Calculated properties

formula & symmetry & case & functional & remark & enthalpy relative to anatase [meV atom⁻¹] \\
\hline
rutile VO2 & P42/mnm & at 3 GPa & DFT (PBEsol) & doubtful: it includes the strain energy of another functional's geometry & -64.04 \\